Relaxed structures from a DFT study of Ga on As's site near the interface of pseudomorphic Al0.25Ga0.75As on GaAs(001)

They can include metastable forms and reference structures, such as a clean host or a free molecule. Learned potentials proposed many of the starting structures, and made any amorphous part.

A periodic cell (Al24As191Ga169, charge -2), relaxed in HSE06:
384
Lattice="11.3359 11.3359 0 -11.3359 11.3359 0 0 0 34.0223" pbc="T T T"
As 1.415 1.416 0.694
As -1.415 4.252 0.693
As 4.251 4.252 0.694
As -4.253 7.084 0.694
As 1.415 7.081 0.693
As 7.083 7.084 0.693
As -7.085 9.922 0.694
As -1.417 9.92 0.694
As 4.253 9.92 0.693
As 9.921 9.922 0.693
As -4.256 12.752 0.693
As 1.415 12.752 0.694
As 7.086 12.752 0.693
As -1.418 15.59 0.693
As 4.253 15.59 0.694
As 1.415 18.423 0.693
Ga 0 2.834 2.116
Ga -2.834 5.668 2.113
Ga 2.833 5.667 2.115
Ga -5.669 8.503 2.113
Ga -0.001 8.5 2.112
Ga 5.668 8.502 2.115
Ga -8.503 11.337 2.116
Ga -2.837 11.336 2.112
Ga 2.834 11.336 2.113
Ga 8.503 11.337 2.115
Ga -5.67 14.17 2.115
Ga -0.001 14.171 2.113
Ga 5.67 14.171 2.112
Ga -2.835 17.005 2.115
Ga 2.834 17.007 2.112
Ga 0 19.84 2.115
As -1.416 1.417 3.533
As -4.251 4.252 3.53
As 1.416 4.251 3.533
As -7.086 7.087 3.529
As -1.416 7.083 3.53
As 4.251 7.084 3.53
As -9.92 9.921 3.533
As -4.254 9.921 3.53
As 1.416 9.918 3.526
As 7.085 9.92 3.53
As -7.086 12.753 3.533
As -1.419 12.753 3.526
As 4.254 12.753 3.526
As -4.254 15.588 3.53
As 1.415 15.591 3.526
As -1.417 18.422 3.53
Ga -5.668 5.669 4.947
Ga -2.835 8.502 4.946
Ga 2.833 8.501 4.949
Ga -0.003 11.334 4.942
Ga 5.669 11.338 4.95
Ga -2.836 14.17 4.949
Ga 2.836 14.173 4.941
Ga 0 17.006 4.95
Ga 0 0.001 4.955
Ga -2.834 2.835 4.952
Ga 2.833 2.834 4.954
Ga -0.001 5.668 4.953
Ga 5.666 5.667 4.952
Ga -8.502 8.503 4.952
Ga 8.503 8.504 4.951
Ga -5.669 11.336 4.953
As 1.417 12.754 6.348
As 1.417 1.418 6.37
As -1.417 4.251 6.367
As 4.25 4.251 6.368
As -4.251 7.086 6.361
As 1.417 7.085 6.366
As 7.085 7.086 6.363
As -7.086 9.92 6.367
As -1.418 9.919 6.359
As 4.251 9.919 6.361
As 9.918 9.919 6.368
As -4.252 12.754 6.366
As 7.085 12.753 6.366
As -1.418 15.588 6.361
As 4.251 15.588 6.359
As 1.416 18.422 6.366
Ga -0.001 2.835 7.794
Ga -2.836 5.67 7.785
Ga 2.832 5.668 7.792
Ga -5.667 8.501 7.785
Ga -0.002 8.504 7.784
Ga 5.667 8.503 7.784
Ga -8.502 11.336 7.794
Ga -2.833 11.335 7.784
Ga 2.829 11.341 7.773
Ga 8.502 11.338 7.792
Ga -5.669 14.169 7.792
Ga 0.004 14.167 7.773
Ga 5.666 14.173 7.784
Ga -2.834 17.004 7.784
Ga 2.836 17.004 7.784
Ga 0.001 19.839 7.792
As -1.417 1.417 9.206
As -4.253 4.253 9.197
As 1.418 4.251 9.206
As -7.084 7.084 9.197
As -1.418 7.087 9.197
As 4.252 7.088 9.199
As -9.92 9.92 9.206
As -4.25 9.919 9.197
As 1.416 9.927 9.189
As 7.082 9.918 9.199
As -7.086 12.755 9.206
As -1.41 12.753 9.189
As 4.243 12.754 9.189
As -4.249 15.589 9.199
As 1.417 15.58 9.189
As -1.419 18.419 9.199
Ga 0.002 0.003 10.638
Ga -2.835 2.839 10.624
Ga 2.831 2.832 10.638
Ga -5.667 5.669 10.622
Ga -0.005 5.67 10.624
Ga 5.666 5.667 10.627
Ga -8.498 8.502 10.624
Ga -2.835 8.502 10.622
Ga 2.832 8.512 10.612
Ga 8.503 8.504 10.627
Ga -5.667 11.332 10.624
Ga 0.001 11.337 10.619
Ga 5.658 11.339 10.612
Ga -2.824 14.168 10.612
Ga 2.833 14.17 10.62
Ga 0.002 16.994 10.612
As -1.415 4.25 12.037
As 4.253 4.255 12.04
As -4.251 7.086 12.036
As 1.417 7.101 12.018
As 7.085 7.085 12.038
As -7.088 9.922 12.037
As -1.415 9.921 12.033
As 4.25 9.92 12.033
As 9.915 9.917 12.039
As -4.236 12.753 12.018
As 1.417 12.754 12.036
As 7.069 12.754 12.018
As -1.417 15.587 12.033
As 4.249 15.586 12.033
As 1.417 18.406 12.018
As 1.417 1.418 12.051
Ga 2.816 5.678 13.448
Ga 8.492 11.354 13.448
Ga -5.659 14.154 13.448
Ga 0.016 19.83 13.448
Ga -0.004 2.838 13.485
Ga -2.833 5.667 13.457
Ga -5.67 8.504 13.457
Ga -0.002 8.499 13.455
Ga 5.666 8.504 13.464
Ga -8.499 11.334 13.485
Ga -2.837 11.335 13.455
Ga 2.835 11.336 13.459
Ga -0.001 14.172 13.459
Ga 5.671 14.173 13.455
Ga -2.833 17.003 13.464
Ga 2.836 17.008 13.455
As -4.247 4.247 14.872
As 1.441 4.261 14.859
As -7.09 7.09 14.872
As -1.413 7.082 14.872
As 4.252 7.081 14.868
As -4.254 9.924 14.872
As 1.418 9.916 14.872
As 7.09 9.918 14.869
As 9.908 12.729 14.858
As -7.075 12.778 14.858
As -1.421 12.755 14.872
As 4.255 12.752 14.873
As -4.256 15.588 14.868
As 1.416 15.591 14.872
As -1.418 18.426 14.868
As 1.393 21.244 14.858
Ga 0.051 0.051 16.333
Ga -2.804 2.835 16.288
Ga 2.782 2.781 16.337
Ga -0.001 5.64 16.286
Ga -5.665 5.672 16.281
Ga 5.667 5.668 16.308
Ga -8.501 8.532 16.288
Ga -2.838 8.499 16.282
Ga 2.834 8.49 16.295
Ga 8.503 8.503 16.31
Ga -5.697 11.336 16.286
Ga -0.003 11.334 16.289
Ga 5.681 11.337 16.294
Ga -2.847 14.171 16.295
Ga 2.837 14.174 16.29
Ga 0 17.017 16.294
Ga 1.413 1.415 17.709
As -1.419 4.256 17.729
As 4.254 4.255 17.683
As -4.252 7.084 17.705
As 1.417 7.071 17.706
As 7.084 7.085 17.707
As -7.081 9.918 17.729
As -1.42 9.917 17.706
As 4.255 9.917 17.705
As 9.916 9.917 17.683
As -4.266 12.754 17.706
As 1.416 12.753 17.706
As 7.099 12.753 17.707
As -1.42 15.592 17.705
As 4.255 15.591 17.706
As 1.416 18.436 17.706
Ga 0.053 2.788 19.081
Ga 2.836 5.639 19.125
Ga -2.834 5.667 19.103
Ga -5.67 8.503 19.103
Ga 0.001 8.491 19.116
Ga 5.673 8.5 19.131
Ga -2.846 11.337 19.117
Ga 2.837 11.333 19.122
Ga 8.534 11.337 19.126
Ga -8.55 11.39 19.081
Ga -5.698 14.173 19.126
Ga -0.004 14.174 19.122
Ga 5.68 14.171 19.117
Ga -2.837 17.009 19.131
Ga 2.834 17.017 19.117
Ga -0.001 19.871 19.127
As -4.249 4.255 20.546
As -7.082 7.087 20.546
As -1.417 7.08 20.544
As 4.249 7.081 20.542
As -4.257 9.919 20.544
As 1.414 9.918 20.542
As 7.087 9.927 20.543
As -1.419 12.75 20.542
As 4.256 12.753 20.542
As -4.256 15.586 20.542
As 1.416 15.592 20.542
As -1.41 18.423 20.543
As -1.424 1.441 20.559
As 1.395 4.27 20.562
As -9.896 9.912 20.559
As -7.068 12.732 20.562
Ga 2.837 2.838 21.929
Ga -2.833 8.504 21.948
Al 11.334 11.335 21.932
Al 0.011 5.679 21.966
Al 5.667 5.668 21.956
Ga 2.835 8.498 21.956
Ga 8.504 8.504 21.954
Al -5.658 11.348 21.966
Al -0.001 11.335 21.954
Al 5.669 11.335 21.959
Ga -2.839 14.172 21.956
Ga 2.834 14.171 21.953
Ga 8.491 14.152 21.964
Al -0.002 17.006 21.959
Al 5.666 17.003 21.95
Ga 2.816 19.827 21.964
As 1.416 1.417 23.361
As -1.42 4.255 23.371
As 4.252 4.253 23.374
As -4.253 7.083 23.373
As 1.413 7.098 23.392
As 7.083 7.084 23.376
As -7.082 9.916 23.371
As -1.414 9.922 23.378
As 4.25 9.922 23.378
As 9.923 9.924 23.374
As -4.239 12.75 23.392
As 1.414 12.751 23.375
As 7.066 12.751 23.393
As -1.414 15.587 23.378
As 4.252 15.588 23.379
As 1.414 18.402 23.393
Ga 0.002 2.833 24.775
Ga -2.833 5.667 24.787
Ga 2.838 5.669 24.788
Ga -5.67 8.504 24.787
Ga 0.001 8.512 24.801
Ga 5.668 8.502 24.79
Ga -8.504 11.339 24.775
Ga -2.824 11.338 24.801
Ga 2.833 11.337 24.794
Ga 8.5 11.332 24.788
Ga -5.668 14.174 24.788
Ga 0 14.169 24.794
Ga 5.658 14.168 24.802
Ga -2.835 17.005 24.79
Ga 2.831 16.994 24.802
Ga -0.004 19.837 24.788
As -1.415 1.416 26.209
As -4.256 4.256 26.217
As 1.413 4.253 26.21
As -7.081 7.081 26.217
As -1.417 7.085 26.216
As 4.253 7.084 26.218
As -9.921 9.922 26.209
As -4.252 9.92 26.216
As 1.415 9.929 26.226
As 7.081 9.921 26.218
As -7.083 12.75 26.21
As -1.408 12.751 26.226
As 4.245 12.75 26.226
As -4.252 15.59 26.218
As 1.413 15.582 26.226
As -1.415 18.417 26.218
Al -0.001 0 27.62
Ga -2.834 2.833 27.621
Ga 2.834 2.834 27.618
Al -5.669 5.668 27.631
Al 0 5.668 27.623
Al 5.669 5.67 27.628
Ga -8.504 8.503 27.621
Ga -2.835 8.502 27.628
Ga 2.836 8.503 27.628
Ga 8.5 8.501 27.626
Al -5.669 11.337 27.623
Al 0.003 11.34 27.641
Al 5.666 11.335 27.631
Ga -2.834 14.172 27.628
Ga 2.829 14.166 27.639
Al -0.002 17.003 27.631
As 1.415 1.416 29.04
As -1.416 4.253 29.043
As 4.251 4.252 29.043
As -4.254 7.083 29.049
As 1.414 7.083 29.046
As 7.083 7.083 29.049
As -7.084 9.921 29.043
As 9.921 9.922 29.043
As -4.254 12.751 29.046
As 7.083 12.752 29.045
As 1.415 18.42 29.045
As -1.416 9.921 29.05
As 4.252 9.921 29.052
As 1.414 12.751 29.063
As -1.416 15.589 29.052
As 4.252 15.589 29.05
Ga 0 2.833 30.458
Ga -2.833 5.667 30.462
Ga 2.834 5.667 30.461
Ga -5.67 8.504 30.462
Ga 0 8.501 30.464
Ga 5.668 8.502 30.466
Ga -8.503 11.337 30.458
Ga -2.836 11.337 30.464
Ga 2.836 11.334 30.471
Ga 8.502 11.336 30.461
Ga -5.669 14.171 30.461
Ga -0.003 14.173 30.471
Ga 5.669 14.17 30.464
Ga -2.835 17.005 30.466
Ga 2.833 17.006 30.464
Ga -0.001 19.839 30.461
As -1.414 1.415 31.883
As -4.253 4.254 31.886
As 1.414 4.253 31.883
As -7.083 7.084 31.886
As -1.415 7.082 31.886
As 4.252 7.081 31.885
As -9.922 9.923 31.883
As -4.255 9.922 31.886
As 1.414 9.919 31.889
As 7.084 9.922 31.885
As -7.084 12.751 31.883
As -1.418 12.751 31.889
As 4.255 12.751 31.889
As -4.256 15.589 31.886
As 1.414 15.592 31.889
As -1.415 18.421 31.885
Al 0 0.001 33.299
Ga -2.832 2.834 33.297
Ga 2.833 2.834 33.297
Al -5.668 5.669 33.3
Al 0 5.666 33.299
Al 5.667 5.668 33.301
Ga -8.503 8.504 33.297
Ga -2.835 8.502 33.298
Ga 2.834 8.5 33.3
Ga 8.502 8.503 33.3
Al -5.671 11.337 33.299
Al -0.001 11.336 33.302
Al 5.67 11.336 33.302
Ga -2.837 14.171 33.3
Ga 2.834 14.171 33.3
Al -0.001 17.007 33.302
